First-principles data

Q: What does rev-vdW-DF2 on r2SCAN+rVV10 geometries give for one W atom on free-standing monolayer h-BN with a single B vacancy whose 3 rim atoms are replaced by O (remark: the same calculation in r2SCAN+rVV10 missed its lab check; a lower state that displaces an atom of the sheet isn't counted)?
A: The adsorption energy at the most stable site, relative to the isolated atom (positive = bound) is 0.33 eV and the energy of the most strongly bound site measured from the adatom state on the pristine sheet is 0.02 eV.

Q: What does rev-vdW-DF2 on r2SCAN+rVV10 geometries give for one Li atom on a free-standing trigonal-prismatic (1H) MoS<sub>2</sub> monolayer missing one S atom from its upper face (remark: the same calculation in r2SCAN+rVV10 missed its lab check)?
A: The adsorption energy at the most stable site, relative to the isolated atom (positive = bound) is 2.54 eV, the ΔE<sub>TS</sub> for atom permeation, referenced to the gas-phase atom is 2.51 eV, the energy of the most strongly bound site measured from the adatom state on the pristine sheet is -0.81 eV and the energy change from an adatom on the pristine sheet to the transition state for crossing the sheet is 4.24 eV.

Task: estimate the rev-vdW-DF2 on r2SCAN+rVV10 geometries result for single K atom on freestanding pristine hexagonal bilayer SiO<sub>2</sub> (remark: the same calculation in r2SCAN+rVV10 missed its lab check).
Answer: adsorption energy at the most stable site, relative to the isolated atom (positive = bound) 0.72 eV and ΔE<sub>TS</sub> for atom permeation, referenced to the gas-phase atom 0.45 eV

Q: What does HSE06+rVV10 on r2SCAN+rVV10 geometries give for one Rh atom on free-standing graphene with a divacancy whose 4 rim atoms are replaced by O (remark: the same calculation in r2SCAN+rVV10 missed its lab check)?
A: The adsorption energy at the most stable site, relative to the isolated atom (positive = bound) is 1.69 eV, the ΔE<sub>TS</sub> for atom permeation, referenced to the gas-phase atom is 0.30 eV, the energy of the most strongly bound site measured from the adatom state on the pristine sheet is -0.42 eV and the energy change from an adatom on the pristine sheet to the transition state for crossing the sheet is 1.57 eV.

Q: What does rev-vdW-DF2 on r2SCAN+rVV10 geometries give for one V atom on a free-standing graphene membrane with a H-terminated nanopore made by removing one six-membered ring, with 6 rim atoms bearing one H each (remark: the same calculation in r2SCAN+rVV10 missed its lab check)?
A: The adsorption energy at the most stable site, relative to the isolated atom (positive = bound) is 1.72 eV, the ΔE<sub>TS</sub> for atom permeation, referenced to the gas-phase atom is -0.69 eV, the energy of the most strongly bound site measured from the adatom state on the pristine sheet is -0.46 eV and the energy change from an adatom on the pristine sheet to the transition state for crossing the sheet is 0.57 eV.

Task: estimate the RPBE on r2SCAN+rVV10 geometries result for one Nb atom on free-standing single-layer h-BN with a one-ring hole of six atoms, mono-H-terminated at its 6 rim atoms (remark: the same calculation in r2SCAN+rVV10 missed its lab check).
Answer: adsorption energy at the most stable site, relative to the isolated atom (positive = bound) 0.93 eV, ΔE<sub>TS</sub> for atom permeation, referenced to the gas-phase atom -0.49 eV, energy of the most strongly bound site measured from the adatom state on the pristine sheet -0.47 eV and energy change from an adatom on the pristine sheet to the transition state for crossing the sheet -0.02 eV

Task: estimate the r2SCAN+rVV10 result for one Cr atom on a free-standing trigonal-prismatic (1H) WS<sub>2</sub> monolayer missing one S atom from its upper face (remark: this method missed its lab check).
Answer: adsorption energy at the most stable site, relative to the isolated atom (positive = bound) 2.68 eV, ΔE<sub>TS</sub> for atom permeation, referenced to the gas-phase atom 1.90 eV, E<sub>f</sub> at the lowest-energy site (μ_Cr = bulk Cr) 1.07 eV, energy change on moving one Cr atom from the bulk to the transition state for crossing the sheet 5.65 eV, energy of the most strongly bound site measured from the adatom state on the pristine sheet -1.64 eV and energy change from an adatom on the pristine sheet to the transition state for crossing the sheet 2.94 eV

Q: What does RPBE on rescaled r2SCAN geometries give for the substitutional P-S pair (both on Cu sites) in Cu in #225 (supercell, N<sub>sites</sub> = 108) (remark: the same calculation in r2SCAN missed its lab check on indium's pairs in Cu and Ag; the two sharing one site, which wasn't tried, may be lower)?
A: The maximum binding energy among the configurations examined (attraction positive) is 0.161 eV.

Q: What does RPBE on r2SCAN+rVV10 geometries give for one Co atom on a free-standing trigonal-prismatic (1H) WSe<sub>2</sub> monolayer missing one Se atom from its upper face (remark: the same calculation in r2SCAN+rVV10 missed its lab check)?
A: The adsorption energy at the most stable site, relative to the isolated atom (positive = bound) is 3.19 eV, the ΔE<sub>TS</sub> for atom permeation, referenced to the gas-phase atom is -0.51 eV, the energy of the most strongly bound site measured from the adatom state on the pristine sheet is -1.89 eV and the energy change from an adatom on the pristine sheet to the transition state for crossing the sheet is 0.79 eV.

Q: What does HSE06+rVV10 on r2SCAN+rVV10 geometries give for a single Sr atom on free-standing graphene with a three-atom vacancy (remark: the same calculation in r2SCAN+rVV10 missed its lab check)?
A: The adsorption energy at the most stable site, relative to the isolated atom (positive = bound) is 4.57 eV and the energy of the most strongly bound site measured from the adatom state on the pristine sheet is -3.55 eV.

Q: What does r2SCAN+rVV10 give for isolated Au atom on a suspended pristine 1T-ZrS<sub>2</sub> monolayer (remark: this method missed its lab check; may not be converged)?
A: The adsorption energy at the most stable site, relative to the isolated atom (positive = bound) is 1.63 eV, the ΔE<sub>TS</sub> for atom permeation, referenced to the gas-phase atom is 0.55 eV, the E<sub>f</sub> at the lowest-energy site (μ_Au = bulk Au) is 2.18 eV and the energy change on moving one Au atom from the bulk to the transition state for crossing the sheet is 4.36 eV.

Task: estimate the RPBE on r2SCAN+rVV10 geometries result for one Y atom on free-standing graphene with a 555-777 divacancy (remark: the same calculation in r2SCAN+rVV10 missed its lab check; an electronic state is unsure).
Answer: adsorption energy at the most stable site, relative to the isolated atom (positive = bound) 3.23 eV, ΔE<sub>TS</sub> for atom permeation, referenced to the gas-phase atom 2.82 eV, energy of the most strongly bound site measured from the adatom state on the pristine sheet -2.28 eV and energy change from an adatom on the pristine sheet to the transition state for crossing the sheet 3.77 eV

Q: What does r2SCAN+rVV10 give for one Bi atom on free-standing pristine monolayer 1T-HfSe2 (remark: this method missed its lab check; may not be converged)?
A: The adsorption energy at the most stable site, relative to the isolated atom (positive = bound) is 0.26 eV, the ΔE<sub>TS</sub> for atom permeation, referenced to the gas-phase atom is 3.01 eV, the E<sub>f</sub> at the lowest-energy site (μ_Bi = bulk Bi) is 2.28 eV and the energy change on moving one Bi atom from the bulk to the transition state for crossing the sheet is 5.56 eV.

Task: estimate the RPBE on r2SCAN+rVV10 geometries result for Cu/1H-MoTe<sub>2</sub> free-standing monolayer with one Te2 double vacancy, both Te atoms of a column removed (one Cu atom) (remark: the same calculation in r2SCAN+rVV10 missed its lab check).
Answer: adsorption energy at the most stable site, relative to the isolated atom (positive = bound) 2.13 eV, ΔE<sub>TS</sub> for atom permeation, referenced to the gas-phase atom -1.18 eV, energy of the most strongly bound site measured from the adatom state on the pristine sheet -1.37 eV and energy change from an adatom on the pristine sheet to the transition state for crossing the sheet -0.41 eV

Q: What does HSE06+rVV10 on r2SCAN+rVV10 geometries give for one Cr atom on free-standing graphene with a hexavacancy (one ring removed) (remark: the same calculation in r2SCAN+rVV10 missed its lab check)?
A: The adsorption energy at the most stable site, relative to the isolated atom (positive = bound) is 5.96 eV and the energy of the most strongly bound site measured from the adatom state on the pristine sheet is -5.70 eV.

Q: What does rev-vdW-DF2 on r2SCAN+rVV10 geometries give for a single Ir atom on unsupported pristine trigonal-prismatic (1H) monolayer MoS<sub>2</sub> at 6% equibiaxial tensile strain (remark: the same calculation in r2SCAN+rVV10 missed its lab check)?
A: The adsorption energy at the most stable site, relative to the isolated atom (positive = bound) is 5.08 eV and the ΔE<sub>TS</sub> for atom permeation, referenced to the gas-phase atom is -3.67 eV.